formula & case & method & nearest-neighbor distance from the molecule's O to surface Ru [angstrom] & nearest-neighbor distance from the molecule's N to surface Ru [angstrom] & Δz of the precursor's Hf from the undisturbed layer's top heavy atom, positive above it [angstrom] & adsorbate net charge from Bader analysis [e] \\
\hline
clean (0001) facet of Ru & Hf(NO3)4 adsorbed on a full inhibitor layer of aniline (bound by aniline → C6H6N* + ½ H2; 1.9 per nm²), surface cell area 1.57 nm² & r²SCAN+rVV10 & 2.10 & 2.15 & 1.6 & -1.71 \\